TiN(100) (clean surface), surface Ti atom (bonded to 5 N, and to Si of the adsorbate; 0.1 Å below the adsorbate-free surface's top heavy atom) beside reacted Si(nPr)Cl3 (split into C3H7Cl2Si (on Ti) and Cl (on Ti)), coverage 0.86 per nm² by RPBE ΔSCF on r2SCAN+rVV10 geometries (remark: its lab check passed, but had no case like this; other products may be lower) => binding energy offset of the titanium 2p3/2 photoemission peak from the substrate's own peak -0.04 eV
β-Si$_{3}$N$_{4}$(0001) with mixed NH$_{2}$ (6.0 per nm²) and NH (6.0 per nm²) termination, reaction N-HfCl3* + NH3 → N-HfCl2(NH2)* + HCl (co-reactant's ligand exchange; following N-H* + HfCl4 → N-HfCl3* + HCl; the grafted Hf is bonded to one N and three NH2 of the surface), 1.50 nm² cell by transition-state theory on r2SCAN+rVV10 (remark: this method missed its lab check on barriers; the products lie above the transition state) => log10 of the rate constant in s⁻¹ from the adsorbed state at 300 °C -0.8, log10 of the rate constant in s⁻¹ from the adsorbed state at 400 °C 1.0
polar orthorhombic (Pca21) ZrO2 with Ti on 6.25% of the cation sites, (001) film at +2% biaxial strain, one quasi-random Zr30Ti2O64 cell, uniform polarization reversal with the polar and spacer layers swapping roles by r2SCAN+rVV10 (remark: not checked against measurements) => ΔE between final and initial polarization states, E$_{final}$ − E$_{initial}$, with dopants kept on their original sites 0.0 meV per formula unit, half the switched polarization along c 41.3 μC/cm2
conversion of the ring species cyclo[CCHCH$_{2}$CH(O)CHCH]* to cyclo[CCHCHCH(O)CHCH]* with release of H* onto Ru(10$\bar{1}$5) by harmonic transition-state theory on r2SCAN+rVV10//rev-vdW-DF2 (remark: the same calculation in rev-vdW-DF2 missed its lab check on barriers) => log10 of the forward rate constant in s⁻¹ at 200 °C 8.2, log10 of the forward rate constant in s⁻¹ at 300 °C 9.1, log10 of the forward rate constant in s⁻¹ at 400 °C 9.7, base-10 logarithm of the per-site reverse rate constant in s⁻¹ at 300 °C and unit coverages 2.9
fragmentation of surface-bound CHOH into surface-bound CH and OH on the silicon-terminated (10$\bar{1}$1) face of MoSi$_{2}$ in its hexagonal form by optB88-vdW//rev-vdW-DF2 (remark: not checked against measurements) => reaction energy with each species adsorbed separately -1.54 eV
hydroxylated α-cristobalite SiO$_{2}$(101) (single silanols, 4.9 OH/nm²), O atom (in C10H12HfLaO3; bonded to Hf and La; accepting an H bond from O) of the adsorbed product of the step Hf-O-H* + LaCp3 → Hf-O-La(C5H5)2* + CpH (earlier: HfCl4 binds at O-H and loses Cl as HCl, then H2O replaces the grafted group's Cl with OH, releasing HCl (three times)), coverage 0.61 per nm² by HSE06 ΔSCF on r2SCAN+rVV10 geometries (remark: its lab check passed, but had no case like this; the product may have lower forms) => O 1s XPS peak position on a binding-energy scale zeroed at the adsorbate-free surface's vacuum level and calibrated with one measured line 535.45 eV, binding energy offset of the oxygen 1s photoemission peak from the substrate's own peak -2.50 eV
Pb at the Σ5 symmetric tilt grain boundary on the (310) plane with [001] tilt axis in fcc Au, substituting on the most open Au site, one solute atom per 0.54 nm² by r²SCAN (remark: this method missed its lab check) => segregation energy from substitutional solution in bulk gold (negative when the solute is bound) -0.93 eV
H$_{2}$SO$_{4}$-induced splitting of SiF$_{3}$-OSi(OH)$_{3}$ (SiO$_{2}$ model cluster) at its Si–O bond under aqueous conditions, 3 further explicit waters, etchant at 1 mol/L, its parts already together, associative path by LC-ωPBE-D3(BJ)/SMD//B3LYP-D4 (remark: this method missed its lab check; in ωB97M-V/SMD it lies below a neighboring minimum, so is no barrier from that side) => ΔG(separated reactants → H-transfer TS3) at 25 °C 42.0 kJ mol⁻¹
amorphous In-Ga-Zn oxide (In:Ga:Zn = 5:1:6), O atom (bonded to 1 In and 2 Zn; 3.02 Å from the defect) at an O vacancy (charge 0; the missing O was bonded to 1 In, 1 Ga and 1 Zn; nearest metals Ga at 1.5 Å, Zn at 1.7 Å, In at 2.4 Å, Zn at 3.2 Å and In at 3.7 Å) by HSE06 on r2SCAN geometries (remark: such values missed their lab check; a learned potential made the glass; the sign means little, as η is near 1) => ¹⁷O QCC (C_Q) -2.64 MHz
Cu/TiN/Cu sandwich with fcc (111) metal and a 11-plane, N-terminated B1 TiN(111) interlayer, listed from the bottom up, matched at 13:9:13 surface cells, strained by up to 1%, each crystal's close-packed rows turned from the last one's by 14° then 14°, the two leads aligned by r²SCAN (remark: an idealized interface) => interfacial interlayer distance at the upper TiN/Cu interface 1.76 angstrom, minimum N-Cu distance at the interface between the TiN and the upper Cu 1.91 angstrom, minimum Ti-Cu distance at the interface between the TiN and the upper Cu 2.78 angstrom
interstitial oxygen in amorphous indium zinc oxide (In:Zn = 1:1), at a site where it rests at charge 0 as a peroxide ion, with O bonded to Zn at 1.97 Å, In at 2.33 Å, In at 2.40 Å, and O bonded to In at 2.17 Å, Zn at 2.35 Å, In at 2.38 Å, Fermi level at the conduction band minimum, against ½O2 by HISS (remark: a learned potential made the glass; not checked against measurements, and a related check on crystals missed; one site in one model) => defect formation energy, q = 0 0.69 eV, defect formation energy, q = -2 -0.97 eV
vacant O site near the boundary between non-crystalline ZrO$_{2}$ and non-crystalline SiO$_{2}$, 1.5 Å into the amorphous SiO2 from interface 1, total charge +1, reaction: H in the O vacancy → the vacancy + H on a nearby anion by HSE06 (remark: one path at one site in one model; may include a change elsewhere in the stack; not checked against measurements) => forward barrier height 2.52 eV, reverse reaction barrier 0.46 eV, ΔE = E$_{final}$ − E$_{initial}$ 2.06 eV
zinc-blende GaAs (space group F$\bar{4}$3m), point defect Sr$_{Ga}$ by DD-RSH-CAM (remark: a lower state may be missing; this method missed its lab check on levels) => luminescence band width at 300 K for capture of an electron by the defect with charge 0 0.35 eV
amorphous InGaZnO_x (In/Ga/Zn molar ratio 3/1/2), In atom (bonded to 6 O; 3.72 Å from the defect) at interstitial H (charge +1; as a hydroxyl; nearest metals Ga at 2.4 Å, In at 2.6 Å, In at 2.6 Å, Zn at 2.7 Å and In at 2.8 Å) by r²SCAN (remark: not checked against measurements; a learned potential made the glass; without the cell's charged background, about 0.2 eV higher per unit of positive charge; with the core hole its sign may differ) => initial-state ΔBE(In 1s) vs. the In mean in the defect-free film 0.16 eV, initial-state In 1s core-level shift (CLS) from the same atom's binding energy in the pristine structure 0.04 eV
the reaction 5 Ni(tmeda)Cl2(g) + 3 AlI3(g) → Ni5Al3(s) + 4 tmeda(g) + 2 C2H2(g) + 2 HCN(g) + 9/2 I2(g) + 10 HCl(g), tmeda: tetramethylethylenediamine by ωB97M-V with measured sublimation enthalpies and rev-vdW-DF2's formation energy of the solid (remark: this method missed its lab check) => ΔH$_{rxn}$(298 K) 18.69 eV
solid Al2(C7H10NO)2(Me)4 (C7H10NO has SMILES [O-]N=C1CC2CCC1C2), molecular crystal, space group C2/c, 2 formula units per primitive cell by rev-vdW-DF2 => closest intermolecular Al···C contact 4.25 angstrom